According to r²SCAN, Cr₂IrC [#160] has a colour CIELAB (L*) of 85, a colour CIELAB (a*) of -2, a colour CIELAB (b*) of 0.00 and a colour CIELAB (C*) of 2.

According to r²SCAN, La₂Ni₉Al₁₆ [#71] has a colour CIELAB (L*) of 76, a colour CIELAB (a*) of 1, a colour CIELAB (b*) of 0.00 and a colour CIELAB (C*) of 1.

According to r²SCAN+rVV10, Y₃MgIn₃Te₈ [#166] has a colour CIELAB (L*) of 65, a colour CIELAB (a*) of 0.00, a colour CIELAB (b*) of -6 and a colour CIELAB (C*) of 6.

At the r²SCAN level, Ba₂Ga₇Ge [#115] shows a colour CIELAB (L*) of 81, a colour CIELAB (a*) of 0.00, a colour CIELAB (b*) of -2 and a colour CIELAB (C*) of 2.

At the r²SCAN level, Ni₂PtIn [#139] shows a colour CIELAB (L*) of 81, a colour CIELAB (a*) of 0.00, a colour CIELAB (b*) of 9 and a colour CIELAB (C*) of 9.

According to r²SCAN, SrMgIn [#12] has a colour CIELAB (L*) of 81, a colour CIELAB (a*) of 2, a colour CIELAB (b*) of 0.00 and a colour CIELAB (C*) of 2.

According to r²SCAN+rVV10, C₁₈H₁₂AuS₁₂ [#2] has a colour CIELAB (L*) of 47, a colour CIELAB (a*) of -2, a colour CIELAB (b*) of -10 and a colour CIELAB (C*) of 10.

According to r²SCAN, Ba₂AgAu₄Zn₃ [#115] has a colour CIELAB (L*) of 84, a colour CIELAB (a*) of 0.00, a colour CIELAB (b*) of -3 and a colour CIELAB (C*) of 3.

At the r²SCAN level, Y₃AuAl₂ [#123] shows a colour CIELAB (L*) of 81, a colour CIELAB (a*) of -3, a colour CIELAB (b*) of 3 and a colour CIELAB (C*) of 4.

According to r²SCAN, Ca₂ScPd₄Ga₃ [#115] has a colour CIELAB (L*) of 82, a colour CIELAB (a*) of -4, a colour CIELAB (b*) of 10 and a colour CIELAB (C*) of 11.

According to r²SCAN, Fe2TaSn [Fm-3m] has a colour CIELAB (L*) of 74, a colour CIELAB (a*) of 5, a colour CIELAB (b*) of 0.00 and a colour CIELAB (C*) of 5.

According to r²SCAN, Y₃Ag₂Ga₉ [#71] has a colour CIELAB (L*) of 82, a colour CIELAB (a*) of -2, a colour CIELAB (b*) of 0.00 and a colour CIELAB (C*) of 2.

According to r²SCAN, Y₆Ir₂Ge [#71] has a colour CIELAB (L*) of 77, a colour CIELAB (a*) of -1, a colour CIELAB (b*) of 3 and a colour CIELAB (C*) of 3.

According to r²SCAN, ordered Zr₀.₇₅Ti₀.₂₅As₀.₅P₀.₅ [#156] has a colour CIELAB (L*) of 75, a colour CIELAB (a*) of 0.00, a colour CIELAB (b*) of 4 and a colour CIELAB (C*) of 4.

At the r²SCAN level, Ta₂FeB₂ [#65] shows a colour CIELAB (L*) of 77, a colour CIELAB (a*) of 1, a colour CIELAB (b*) of 3 and a colour CIELAB (C*) of 3.

According to r²SCAN, FeP₃ [#204] has a colour CIELAB (L*) of 70, a colour CIELAB (a*) of -1, a colour CIELAB (b*) of -4 and a colour CIELAB (C*) of 4.